DFT results

Ir (Fm-3m), randomly placed interstitial O atoms, 5.8 per 100 lattice sites by LDA on PBEsol geometries => N(EF) 0.93 states/(eV atom)
W2N (I4_1/amd), random substitution of nitrogen by hydrogen, 36% of N sites, equivalent to 12.0 per 100 total lattice sites by r2SCAN on PBEsol geometries => N(EF) 0.41 states/(eV atom)
IrAl (Pm-3m), freestanding 1.06-nm-thick (110)-oriented thin film, 5 atomic planes, ordered array of 7.9 H adatoms per nm² on the upper surface by r²SCAN => Fermi-level DOS normalized per conductor atom 0.227 states/(eV atom)
CoAl (Pm-3m), free-standing 1.2 nm thick (110) film, 6 atomic layers by GGA-PBEsol => N(EF) 0.504 states/(eV atom)